Calculated properties

We ran GGA-PBEsol on Al incorporated on the Ga sublattice (Al_Ga) in Co7 Ga1 (space group Fm-3m, no. 225) (1 in 4) and found that its density of electronic states g(E) within roughly 0.4 eV on either side of the Fermi level is 1.389 states/eV per atom, its near-EF spin polarization is -53.07 %, its total magnetic moment per cell is 39.03 μ_B and its maximum local spin moment is 1.510 μ_B.